{"formula": "am-InGaZnO₄ with a surface OH concentration of 6.9 per nm²", "case": "surface Ga atom (bonded to 5 O; 4.4 Å below the adsorbate-free surface's top heavy atom) beside intact adsorbed SiHCl3, coverage 0.86 per nm²", "xc": "PBEsol ΔSCF on r²SCAN+rVV10 geometries", "remark": "its lab check passed, but had no case like this; one small patch, and a learned potential made the glass; the surface is metastable, as it has a lower form; its calibration, in a metal, may not carry over; at best metastable, as a reacted form is lower; a bond of the surface opens", "core-level Ga 2p3/2 binding energy (from the vacuum level of the adsorbate-free surface, calibrated to one measured line) [eV]": 1121.61}